SnTeO5 [Amm2] by SCAN (remark: doubtful) -> density of states within about 0.4 eV of the Fermi level 0.092 states/eV per atom
MgZnO2 [R-3m], -1.6% equibiaxial strain in (0001) by DFT-PBE -> lowest optical phonon at the zone centre (negative if imaginary) 158.5 cm⁻¹, mean electronic relative permittivity 4.010, long-wavelength refractive index (mean over directions) 2.002, birefringence (extraordinary less ordinary index) 0.000
GeSnS2 [P4mm], pressure: 2 GPa by PBE+D2 (remark: doubtful: the gap is so narrow that the bands may be crossed or inverted) -> calculated band gap 0.1 eV
Ga2AlP3 [I-4m2] by DFT-r2SCAN -> calculated band gap 2.0 eV
La2NiTi3O10 [I-4m2], +1.5% equibiaxial strain in (110) by DFT-PBEsol -> strain normal to the (110) plane -1.027 %
HfVO4 [I-4m2], -2% equibiaxial strain in (001) by DFT-PBE -> volume 12 Å³ per atom
Ge2SiN4 [Pm], +2% strain along [010], no Poisson relaxation by PBE+D3(BJ) (remark: doubtful) -> hole mass (harmonic mean over directions) 1.186 m_e
Mg2Br3I [P3m1], at 3 GPa by DFT (LDA) -> calculated band gap 2.9 eV
Sc5InN6 [C2/m], +3% equibiaxial strain in (001) by DFT-PBEsol -> volume 12 Å³ per atom
MoW3Te8, ultrathin sheet by LDA+SOC -> electron affinity 3.8 eV
antifluorite potassium hexabromoosmate, ε_[001] = -2%, uniaxial by RPBE -> net magnetic moment 0.2 μB per atom
K3TaO8 [I-42m] by SCAN -> mean electron effective mass 1.53 electron masses
Mg3Zn2CdO6 [P31m] by PBEsol+U -> calculated smallest direct gap 1.556 eV
Pb3C2Ge [P3m1] by DFT (LDA) (remark: doubtful: it includes the strain energy of another functional's geometry) -> formation energy 1.2 eV per atom
TiO2 (titanium dioxide) [Fd-3m] by DFT-PBEsol -> mean electron effective mass 0.92 electron masses [measured: TiO2 (anatase, I41/amd): electron mass = 1 m_e (approximate)]
Ho2Co2Si [Fdd2] by DFT-PBE -> volume 18 Å³ per atom
KGaSnO4 [P63] by DFT (LDA) -> formation energy -1.9 eV per atom
AsTaTe4 [Cmmm], at 1 GPa by DFT (LDA) -> density of states within about 0.2 eV of the Fermi level 0.402 states/eV per atom
δ-Pd2Al3 [P-3m1], +3% biaxial strain in the (11-20) plane, other dimensions held by MEAM (force field) -> energy relative to the unstrained cell 21.11 meV/atom, mean in-plane stress, positive in tension 7.005 GPa
Al2Ga2PSb3 [Amm2] by PET-MAD-S 1.6 (machine-learned potential) -> volume 27 Å³ per atom
Al2CO (aluminum monoxycarbide) [P-6m2], pressure: 3 GPa by SevenNet-0+D3(BJ) (machine-learned potential) (remark: without LO-TO splitting) -> highest zone-center phonon frequency 763 cm⁻¹
WMo3S3Te5 [Pm], -0.8% equibiaxial strain in (001) by DFT-r2SCAN -> hole mass (harmonic mean over directions) 2.113 m_e
CsFeSe2 [Immm], spins alternating (001) planes by DFT-PBE -> volume 33 Å³ per atom
CdCrTe2 [Cm] by PET-OMat-S (machine-learned potential) (remark: not the ground state; doubtful) -> formation energy -0.1 eV per atom
T′-phase neodymium cuprate, -1% equibiaxial strain in (001) by DFT-PBE -> lattice constant a 3.911 Å, lattice constant c 12.04 Å, density 7.501 g/cm³, mean distance to the nearest neighbour 2.162 Å, shortest distance from Cu to its first shell of neighbours 1.955 Å, longest distance from Cu to its first shell of neighbours 1.955 Å [measured: unstrained Nd2CuO4 (tetragonal, I4/mmm): a = 3.944 Å, density = 7.3 g/cm³]
rutile VO2 [P42/mnm], +2% biaxial strain in the (001) plane, other dimensions held by MACE-MPA-0 (machine-learned potential) (remark: doubtful: it relaxed to a cell whose proportions differ from the given one's by over 8%) -> energy relative to the unstrained cell 9.801 meV/atom, mean in-plane stress, positive in tension 5.917 GPa
4H-germanium, +2.4% biaxial (0001) strain at constant perpendicular cell length by GFN1-xTB (tight binding) -> calculated band gap 0.0 eV
PbSiGe2 [R3m] by MS2 -> formation energy 0.3 eV per atom
zinc-blende GaP [F-43m], -1% uniaxial strain along [110] by PBE0@PBE -> calculated band gap 2.8 eV [measured: unstrained GaP (zinc-blende, F-43m): band gap = 2.3 eV (indirect)]
GaBP2 [P3m1], -1% uniaxial strain along [0001] by DFT-PBE -> mean transverse strain 0.146 %
AlGaN2 [P4/mmm] by DFT-r2SCAN -> volume 9 Å³ per atom
GaYN2 [P-4m2] by DFT-r2SCAN -> hole mass (harmonic mean over directions) 1.402 m_e